DFT results

rhombohedral La<sub>2</sub>Pd<sub>6</sub>B in No. 166, phosphorus atom occupying a boron lattice site, 1 in 4 by PBEsol => electronic DOS in a window of about ±0.4 eV centered on the Fermi energy 0.331 states/eV per atom